{"formula": "Hg3Cd3S3Te2Se", "sg": "P31m", "xc": "RPBE", "remark": "doubtful", "G_VRH [GPa]": 11.99, "VRH-averaged elastic modulus E [GPa]": 32.73, "polycrystalline Poisson's ratio ν (Hill average)": 0.365, "longitudinal acoustic velocity (polycrystalline average) [km s⁻¹]": 3.071, "speed of sound (shear waves, polycrystal) [km s⁻¹]": 1.418, "θD from elastic constants [K]": 150.2}
{"formula": "Pt3Pd5Ge4Si4", "sg": "Cm", "xc": "PET-OMAD-S (machine-learned potential)", "G_VRH [GPa]": 56.29, "VRH-averaged elastic modulus E [GPa]": 150.7, "highest Γ-point phonon frequency of the simulation cell [cm^-1]": 383.7, "mixing enthalpy with respect to Pmn21 Pd2GeSi and Pmn21 Pt2GeSi [meV atom⁻¹]": -12.56}
{"formula": "Ti2Mo2CN", "sg": "I-4m2", "xc": "PET-OMat-S (machine-learned potential)", "G_VRH [GPa]": 81.13, "VRH-averaged elastic modulus E [GPa]": 213.4, "single-crystal elastic constant C11 [GPa]": 411.5, "single-crystal elastic constant C12 [GPa]": 115.2, "single-crystal elastic constant C13 [GPa]": 123.2, "single-crystal elastic constant C33 [GPa]": 237.9}
{"formula": "Al12P9SbAs2", "sg": "Cm", "xc": "SevenNet-0 (machine-learned potential)", "G_VRH [GPa]": 33.41, "VRH-averaged elastic modulus E [GPa]": 88.20, "highest Γ-point phonon frequency of the simulation cell [cm^-1]": 414.9, "mixing enthalpy with respect to R3m Al4P3As and R3m Al4P3Sb [meV atom⁻¹]": -2.149, "polycrystalline Poisson's ratio ν (Hill average)": 0.320, "hardness (Vickers, empirical estimate) [GPa]": 5.044}
{"formula": "ZrGeSi4N8", "sg": "C2/m", "xc": "PBEsol", "G_VRH [GPa]": 171.2, "VRH-averaged elastic modulus E [GPa]": 418.6, "highest Γ-point phonon frequency of the simulation cell [cm^-1]": 906.9}
{"formula": "Pt2PdCs2S4", "sg": "C2/m", "xc": "PBEsol", "G_VRH [GPa]": 9.94, "VRH-averaged elastic modulus E [GPa]": 26.19, "highest Γ-point phonon frequency of the simulation cell [cm^-1]": 381.3, "mixing enthalpy with respect to Fmmm Cs2Pt3S4 and Fmmm Cs2Pd3S4 [meV atom⁻¹]": -3.787, "polycrystalline Poisson's ratio ν (Hill average)": 0.317, "longitudinal acoustic velocity (polycrystalline average) [km s⁻¹]": 2.435}
{"formula": "γ′-Co3Al", "xc": "PET-OMat-S (machine-learned potential)", "G_VRH [GPa]": 43.21, "VRH-averaged elastic modulus E [GPa]": 119.6, "mixing energy relative to Al and Co in the Fm-3m structure [meV atom⁻¹]": -194.0, "polycrystalline Poisson's ratio ν (Hill average)": 0.384}
{"formula": "AlGaIn2Sb3As", "sg": "Cm", "xc": "PET-OMAD-S (machine-learned potential)", "G_VRH [GPa]": 22.83, "VRH-averaged elastic modulus E [GPa]": 59.03, "highest Γ-point phonon frequency of the simulation cell [cm^-1]": 310.7, "mixing enthalpy with respect to R3m In2GaAlSb4 and R3m In2GaAlAs4 [meV atom⁻¹]": 26.99, "polycrystalline Poisson's ratio ν (Hill average)": 0.293, "hardness (Vickers, empirical estimate) [GPa]": 3.448}
{"formula": "In2SbAs", "sg": "P-4m2", "xc": "PET-OMat-S (machine-learned potential)", "G_VRH [GPa]": 21.11, "VRH-averaged elastic modulus E [GPa]": 54.55, "mixing enthalpy with respect to F-43m InAs and F-43m InSb [meV atom⁻¹]": 16.23, "polycrystalline Poisson's ratio ν (Hill average)": 0.292, "longitudinal acoustic velocity (polycrystalline average) [km s⁻¹]": 3.664, "speed of sound (shear waves, polycrystal) [km s⁻¹]": 1.985}
{"formula": "GaAlSr6N6", "sg": "P-6", "xc": "r2SCAN", "G_VRH [GPa]": 39.48, "VRH-averaged elastic modulus E [GPa]": 98.59, "highest Γ-point phonon frequency of the simulation cell [cm^-1]": 691.4, "polycrystalline Poisson's ratio ν (Hill average)": 0.249, "longitudinal acoustic velocity (polycrystalline average) [km s⁻¹]": 5.197, "speed of sound (shear waves, polycrystal) [km s⁻¹]": 3.006}
{"formula": "HfZrSSe3", "sg": "Pm", "xc": "SevenNet-l3i5+D3(BJ) (machine-learned potential)", "G_VRH [GPa]": 21.23, "VRH-averaged elastic modulus E [GPa]": 53.57}
{"formula": "Cd2As3P", "sg": "C2", "xc": "PET-OMat-S+D3(BJ) (machine-learned potential)", "G_VRH [GPa]": 18.61, "VRH-averaged elastic modulus E [GPa]": 48.53, "highest Γ-point phonon frequency of the simulation cell [cm^-1]": 361.8, "mixing enthalpy with respect to I4122 CdAs2 and I4122 CdP2 [meV atom⁻¹]": 10.53, "polycrystalline Poisson's ratio ν (Hill average)": 0.304, "longitudinal acoustic velocity (polycrystalline average) [km s⁻¹]": 3.458}
{"formula": "Ga2AsN", "sg": "P-4m2", "xc": "PBEsol", "G_VRH [GPa]": 45.66, "VRH-averaged elastic modulus E [GPa]": 120.1, "mixing enthalpy with respect to F-43m GaAs and F-43m GaN [meV atom⁻¹]": 321.5}
{"formula": "cubic perovskite CdCsBr3", "sg": "Pm-3m", "xc": "rev-vdW-DF2", "G_VRH [GPa]": 14.18, "VRH-averaged elastic modulus E [GPa]": 36.46, "single-crystal elastic constant C11 [GPa]": 52.95, "single-crystal elastic constant C12 [GPa]": 16.04, "single-crystal elastic constant C44 [GPa]": 11.88, "polycrystalline Poisson's ratio ν (Hill average)": 0.286, "expt.": "CdCsBr3 (P63/mmc): shear modulus = 7.7 GPa (G66, approximate)"}
{"formula": "ilmenite NbLiO3", "xc": "CHGNet 0.3.0 (machine-learned potential)", "G_VRH [GPa]": 17.06, "VRH-averaged elastic modulus E [GPa]": 47.10, "single-crystal elastic constant C11 [GPa]": 144.2, "single-crystal elastic constant C12 [GPa]": 76.57, "single-crystal elastic constant C13 [GPa]": 25.05, "single-crystal elastic constant C33 [GPa]": 88.05, "expt.": "NbLiO3 (R3c): shear modulus = 68 GPa, Young's modulus = 170 GPa"}
{"formula": "GeTiO4", "sg": "Pmmm", "xc": "r2SCAN", "G_VRH [GPa]": 130.1, "VRH-averaged elastic modulus E [GPa]": 330.3}
{"formula": "ferroelectric TaLiO3", "xc": "r2SCAN", "G_VRH [GPa]": 93.16, "VRH-averaged elastic modulus E [GPa]": 226.9, "single-crystal elastic constant C11 [GPa]": 242.0, "single-crystal elastic constant C12 [GPa]": 53.35, "single-crystal elastic constant C13 [GPa]": 84.99, "single-crystal elastic constant C33 [GPa]": 285.4, "expt.": "shear modulus = 92.02 GPa (trigonal, 298 K, Hill average of single-crystal elastic constants), Young's modulus = 200 GPa (approximate value), C11 = 237.8 GPa (trigonal, single crystal, 293 K, ultrasonic), C12 = 47 GPa (single crystal, 298 K), C13 = 81.1 GPa (single crystal, 298 K, constant field), C33 = 271 GPa (single crystal, 298 K, constant field)"}
{"formula": "Y2Sc4AlGaN8", "sg": "P1", "xc": "PET-MAD-S 1.6 (machine-learned potential)", "G_VRH [GPa]": 119.6, "VRH-averaged elastic modulus E [GPa]": 291.5, "highest Γ-point phonon frequency of the simulation cell [cm^-1]": 657.7, "mixing enthalpy with respect to Cm YSc2AlN4 and Cm YSc2GaN4 [meV atom⁻¹]": 0.245, "polycrystalline Poisson's ratio ν (Hill average)": 0.218, "longitudinal acoustic velocity (polycrystalline average) [km s⁻¹]": 8.135}
{"formula": "Nb2Al5Ga", "sg": "C222", "xc": "MACE-MPA-0 (machine-learned potential)", "G_VRH [GPa]": 112.1, "VRH-averaged elastic modulus E [GPa]": 272.7, "highest Γ-point phonon frequency of the simulation cell [cm^-1]": 360.7, "mixing enthalpy with respect to I4/mmm NbGa3 and I4/mmm NbAl3 [meV atom⁻¹]": -4.724, "polycrystalline Poisson's ratio ν (Hill average)": 0.217, "longitudinal acoustic velocity (polycrystalline average) [km s⁻¹]": 7.689}
{"formula": "K5BaSrSb3", "sg": "I-4m2", "xc": "PBEsol", "G_VRH [GPa]": 9.45, "VRH-averaged elastic modulus E [GPa]": 23.79, "highest Γ-point phonon frequency of the simulation cell [cm^-1]": 130.5, "mixing enthalpy with respect to I4/mmm K5Sr2Sb3 and I4/mmm K5Ba2Sb3 [meV atom⁻¹]": 3.997}
{"formula": "Ti6CN5", "sg": "Cmmm", "xc": "SevenNet-0 (machine-learned potential)", "G_VRH [GPa]": 154.5, "VRH-averaged elastic modulus E [GPa]": 390.8}
{"formula": "Zn2SnGeN4", "sg": "Pc", "xc": "MACE-MPA-0+D3(BJ) (machine-learned potential)", "G_VRH [GPa]": 72.77, "VRH-averaged elastic modulus E [GPa]": 189.2}
{"formula": "Cs2HF", "sg": "R-3m", "xc": "PBEsol", "G_VRH [GPa]": 9.14, "VRH-averaged elastic modulus E [GPa]": 23.14, "single-crystal elastic constant C11 [GPa]": 27.89, "single-crystal elastic constant C12 [GPa]": 9.53, "single-crystal elastic constant C13 [GPa]": 12.03}
{"formula": "Al4AsP3", "sg": "P-43m", "xc": "PET-OMat-S (machine-learned potential)", "G_VRH [GPa]": 44.97, "VRH-averaged elastic modulus E [GPa]": 113.3, "highest Γ-point phonon frequency of the simulation cell [cm^-1]": 415.6, "mixing enthalpy with respect to F-43m AlP and F-43m AlAs [meV atom⁻¹]": 4.913, "polycrystalline Poisson's ratio ν (Hill average)": 0.260, "hardness (Vickers, empirical estimate) [GPa]": 6.790}